First-principles data

| crystal | space group | method | mean O–neighbor distance (2 nearest neighbors) [Å] |
|---|---|---|---|
| GeSiN2O | Cm | DFT (PBE) | 1.711 |